A (010) slab of orthorhombic Pt2Mg5Ba (space group Immm, #71) (film thickness 8.2 Å) was studied in r²SCAN, where its mean nearest-neighbour distance equals 2.749 Å, its vertical distance between the film's topmost and bottommost nuclei equals 6.920 Å and its minimum nearest-neighbour distance equals 2.570 Å.

The (100) surface of TiNb4 (space group C2/m) (6.7 Å film) was studied in SG4, where its work function φ equals 3.62 eV.

orthorhombic Hf3N4 (trihafnium tetranitride) (space group Pnma, #62) was studied in GLLB-SC, where its calculated bandgap energy equals 2.29 eV. In experiments on Hf3N4 (cubic (c-Hf3N4), I-43d), the band gap is 1.8 eV.

Bi_Ti in tetragonal TiAg4Te4 (space group I-42m, #121) (1 out of 4) was studied in GAM, where its calculated maximum gap around the Fermi energy equals 1.002 eV and its calculated HOMO-LUMO gap equals 0.000 eV.

orthorhombic AlAuS2 (space group Ibam, #72) was studied in r2SCAN+D3(BJ), where its unit-cell edge length a equals 6.343 Å, its cell length b equals 8.955 Å and its c equals 5.979 Å.

Within r²SCAN, Ga_Ta (6-fold site) in epsilon-tantalum(III) nitride (space group P-62m, #189) (1 out of 18) is found to have a ΔE_sub of 4.36 eV.

A (100) slab of orthorhombic In2Pd5Ge (space group Pbam, #55) (film thickness 8.4 Å) was studied in r2SCAN+SOC (remark: doubtful: it includes the strain energy of another functional's geometry), where its surface energy equals 1.04 J/m^2.

Within evGW@r2SCAN, monoclinic HfSrBaSe4 (space group Pm, #6) is found to have a calculated bandgap energy of 3.57 eV.

Within GGA-PBEsol, Pt_Cr in rhombohedral AlGa2CrO6 (space group R3, #146) (1 out of 4) is found to have a ΔE_sub of 5.63 eV.

A (001) slab of tetragonal Cr2As (space group P4/nmm, #129) (film thickness 12.4 Å) was studied in PET-OMat-S (machine-learned potential), where its surface energy equals 1.01 J/m^2.

A (110) slab of cubic AlAu2 (space group Fm-3m, #225) (film thickness 8.5 Å) was studied in HSE06 (remark: doubtful: it includes the strain energy of another functional's geometry), where its surface energy equals 0.85 J/m^2.

orthorhombic MnTiSb (space group Pnma, #62) was studied in r²SCAN (remark: doubtful), where its density of electronic states g(E) within roughly 0.4 eV on either side of the Fermi level equals 0.473 states/eV per atom, its DOS spin polarization near E_F equals -47.30 % and its largest local magnetic moment (spin contribution) equals 3.527 Bohr magnetons.